First-principles data

crystal, symmetry, system, theory, remark, result
Co8 Mo2 Nb1 Ta1, P3m1, +2% strain applied along the [1-100] axis, PBEsol, -, "DOS within ~0.4 eV of E_F 1.482 states/eV per atom; spin polarization P close to the Fermi level -5.61 %; highest spin moment of any atom 0.556 μB; strain energy 5.388 meV/atom; σ (uniaxial, tension positive) 6.917 GPa"
Hf1 Nb1 O8 Ru2, P2/m, -, PBEsol, -, DOS within ~0.4 eV of E_F 0.634 states/eV per atom
TaW2MoS8, P3m1, -1.5% uniaxial strain along [1-100], r2SCAN+D3(BJ), -, "DOS within ~0.4 eV of E_F 0.164 states/eV per atom; strain energy 2.992 meV/atom; σ (uniaxial, tension positive) -3.410 GPa"
Mo7 N8 W1, P3m1, -, revTPSS, -, DOS within ~0.4 eV of E_F 0.408 states/eV per atom
Nb1 Se8 W3, P-6m2, under biaxial strain of +3% in the (0001) plane, r2SCAN+rVV10, -, DOS within ~0.4 eV of E_F 0.217 states/eV per atom; strain energy 25.71 meV/atom; mean in-plane stress (negative in compression) 6.230 GPa
Hf1 S8 Ta2 Zr1, P422, -, PBEsol, "doubtful: the average over energy may be far from the value at the Fermi level itself, and can even change the other way", DOS within ~0.4 eV of E_F 0.568 states/eV per atom
Cr1 Fe1 Pd1 Pt1, Pmm2, strained +1.12% in shear between [001] and [010], PBEsol, -, DOS within ~0.4 eV of E_F 0.951 states/eV per atom; highest spin moment of any atom 2.813 μB; strain energy 0.745 meV/atom; shear stress 1.579 GPa
Ti2TaNbAl12, Pmmm, +1% uniaxial strain along [100], r²SCAN, -, "DOS within ~0.4 eV of E_F 0.290 states/eV per atom; strain energy 0.957 meV/atom; σ (uniaxial, tension positive) 1.982 GPa"
B3 N8 V3, P-6, -, r²SCAN, doubtful, DOS within ~0.4 eV of E_F 0.159 states/eV per atom
B2 N1 Sb1, Amm2, -, PBE+D3(BJ), -, DOS within ~0.4 eV of E_F 0.226 states/eV per atom
Co6 Ge5 Si1 Zr1, P6mm, at 2.5 gigapascals, PBE, -, DOS within ~0.4 eV of E_F 0.719 states/eV per atom
Al1 Co1, P6_3/mmc, ferromagnetic (0001) sheets with alternating magnetization, PBEsol, -, DOS within ~0.4 eV of E_F 0.860 states/eV per atom; highest spin moment of any atom 0.648 μB; total energy with respect to the ferromagnetically initialised solution -5.72 meV per Co atom
In3 Te4, Fd-3m, -, PBE+D3, -, DOS within ~0.4 eV of E_F 0.335 states/eV per atom
C3 N3 Nb4 Zr2, P3m1, -, PBE, -, DOS within ~0.4 eV of E_F 0.299 states/eV per atom
Hf1 S8 V2 Zr1, P2/m, strained +6.75% in shear between [010] and [100], TPSS, -, DOS within ~0.4 eV of E_F 0.459 states/eV per atom; spin polarization P close to the Fermi level 73.41 %; highest spin moment of any atom 1.109 μB
In1 La2 Ru6 Si3, Pmm2, +3% strain applied along the [001] axis, SCAN, -, DOS within ~0.4 eV of E_F 0.738 states/eV per atom